Crystal & Space group & System & Functional & Result \\
\hline
AuCo₂BiO₄ & C2/m, #12 & - & GGA-PBEsol & lattice constant a 13.18 Å; lattice constant b 2.953 Å; lattice constant c 4.954 Å; density 10.20 g/cm³; mean distance to the nearest neighbour 2.008 Å; β of the conventional cell 97.16 ° \\
W₃MoSe₆Te₂ & Pm, #6 & under biaxial strain of -2.4% in the (001) plane & GLLB-SC & hole mass (harmonic mean over directions) 0.616 m_e \\